Simulation summary

According to DFT-r2SCAN, TiS2 in P42/mnm, tetragonal (under 2 GPa) (remark: without LO-TO splitting) has a maximum zone-center phonon frequency (no LO-TO splitting) of 416 cm-1.

According to DFT-r2SCAN, Ca3PCl3 in Pm, monoclinic (in the Cd3PCl3 lattice) (remark: without LO-TO splitting) has a maximum zone-center phonon frequency (no LO-TO splitting) of 375 cm-1.